When Sc$_4$Ni$_3$Sn [C2/m] is calculated with r2SCAN meta-GGA (remark: doubtful: the k-mesh, or the interpolation on it, may be too coarse), the unit-cell edge length a is 7.982 Å, the b is 4.601 Å and the lattice constant c is 7.981 Å. We ran DFT (PBEsol) on the (101) face of Hf$_5$RhSb$_2$ [I4/mcm] (12.2 Å film) and found that its density of electronic states g(E) within roughly 0.2 eV on either side of the Fermi level is 1.004 states/eV per atom.